Calculations on the reaction O-H* + AlMe2(OiPr) → O-AlMe(OiPr)* + CH4 (first ligand exchange) on hydroxylated m-ZrO2(-111) surface bearing 2.3 terminal and 2.3 bridging OH plus 2.3 H2O per nm² (A = 1.33 nm² per surface cell) with r2SCAN+rVV10 yield a H-C distance at the transition state (a bond that the reaction forms) of 1.50 Å, a Al-O distance at the transition state (a bond that the reaction forms) of 1.90 Å, a O-H distance at the transition state (a bond that the reaction breaks) of 1.14 Å, a Al-C distance at the transition state (a bond that the reaction breaks) of 2.19 Å and a lower bound on the transition state's imaginary frequency of 774 cm-1.